Hf2FePtSb2 (I-42d), -2.4% biaxial strain in the (001) plane | r2SCAN | calculated band gap: 1.3 eV
Sr2BiSbO4BrCl (Pm) | TPSS | volume: 23 Å³/atom